Task: estimate the HISS result for the Pt-F pair (Pt<sub>Si</sub>–F<sub>i</sub>) in Si (total magnetic moment 0 μB for q = +1 and 1 μB for q = 0, metastable configuration at q = +1) (remark: such barriers missed their lab check, and real ones can be far lower).
Answer: Marcus capture barrier (electron capture at charge +1) 0.62 eV and Marcus capture barrier (hole capture at charge 0) 0.63 eV

Q: What does r²SCAN give for vanadium (V, which isn't a vacancy) on La's site in hexagonal La2O3 (P-3m1) (net spin 3 μB at charge -1 and 4 μB at charge -2, in a metastable form at charge -1) (remark: it has rearranged away from the named sites; from an extrapolated curve; such barriers missed their lab check, and real ones can be far lower)?
A: The Marcus capture barrier (electron capture at charge -1) is 0.12 eV.

Q: What does r²SCAN give for a substitutional Au impurity at the Al site (Au<sub>Al</sub>) in sapphire (Al<sub>2</sub>O<sub>3</sub>) (total magnetic moment 2 μB for q = 0 and 1 μB for q = -1) (remark: such barriers missed their lab check, and real ones can be far lower)?
A: The Marcus capture barrier (electron capture at charge 0) is 1.46 eV, the classical capture barrier from the configuration-coordinate curves (hole capture at charge -1) is 0.83 eV and the Marcus capture barrier (hole capture at charge -1) is 0.59 eV.

Q: What does HSE give for F on O's site next to interstitial F in InGaZnO4 (P2/m) (with its cations ordered, on the O site with 2 Ga + 2 Zn neighbours at a mean 1.99 Å, net spin 1 μB at charge +1 and 0 μB at charge 0) (remark: from an extrapolated curve; such barriers missed their lab check, and real ones can be far lower)?
A: The Marcus capture barrier (electron capture at charge +1) is 0.29 eV, the classical capture barrier from the configuration-coordinate curves (hole capture at charge 0) is 0.09 eV and the Marcus capture barrier (hole capture at charge 0) is 0.12 eV.

Q: What does DD-r²SCAN give for a substitutional Cr impurity at the Si site (Cr<sub>Si</sub>) in sinoite (Si<sub>2</sub>N<sub>2</sub>O) (total magnetic moment 2 μB for q = 0 and 3 μB for q = -1) (remark: such barriers missed their lab check, and real ones can be far lower)?
A: The Marcus capture barrier (electron capture at charge 0) is 1.89 eV and the Marcus capture barrier (hole capture at charge -1) is 1.23 eV.

Task: estimate the HSE result for the S-vacancy pair (S<sub>O</sub>–v<sub>Ga</sub>) in beta-Ga<sub>2</sub>O<sub>3</sub> (with the Ga site 4-coordinated by O (⟨d⟩ = 1.84 Å) and the O site 3-coordinated by Ga (⟨d⟩ = 1.91 Å), net spin moment 0 μ_B at q = -1, 1 μ_B at q = -2, q = -1 metastable) (remark: the same atoms are lower as another defect; a lower electronic state was found; one charge is never the lowest (negative U); one vibration describes it poorly; the host also self-traps holes; from an extrapolated curve; such barriers missed their lab check, and real ones can be far lower).
Answer: Marcus capture barrier (hole capture at charge -2) 0.00 eV

Q: What does HSE give for Si on Ge's site next to a vacancy of Ge in diamond-cubic Ge (Fd-3m) (net spin 2 μB at charge -2 and 1 μB at charge -3) (remark: the spin is unsure; the pair isn't bound at some charges; other motions may carry the capture; depends on the cell's size; such barriers missed their lab check, and real ones can be far lower)?
A: The Marcus capture barrier (hole capture at charge -3) is 0.94 eV.

Q: What does DD-r²SCAN give for the Ba-vacancy pair (Ba<sub>Hf</sub>–v<sub>O</sub>) in monoclinic HfO<sub>2</sub> (P2<sub>1</sub>/c) (O site type: 3 × Hf at mean 2.08 Å, spin polarization 0 μB at q = +2 and 1 μB at q = +1) (remark: one charge is never the lowest (negative U); one vibration describes it poorly; the carrier changes its orbital on the way; the host also self-traps holes; from an extrapolated curve; such barriers missed their lab check, and real ones can be far lower)?
A: The Marcus capture barrier (hole capture at charge +1) is 0.35 eV.

Task: estimate the HSE result for the Sc-vacancy pair (Sc<sub>Hf</sub>–v<sub>O</sub>) in ordered Hf<sub>0.5</sub>Zr<sub>0.5</sub>O<sub>2</sub> (Pc) (O site, 2 Hf + 1 Zr neighbours at a mean 2.11 Å, net moment 0 μB at charge +1 and 1 μB at charge 0) (remark: such barriers missed their lab check, and real ones can be far lower).
Answer: Marcus capture barrier (electron capture at charge +1) 0.04 eV

Task: estimate the HSE result for a substitutional Al impurity at the Ti site (Al<sub>Ti</sub>) in rutile TiO<sub>2</sub> (P4<sub>2</sub>/mnm) (total magnetic moment 1 μB for q = 0 and 0 μB for q = -1) (remark: depends on the cell's size; from an extrapolated curve; such barriers missed their lab check, and real ones can be far lower).
Answer: Marcus capture barrier (electron capture at charge 0) 0.54 eV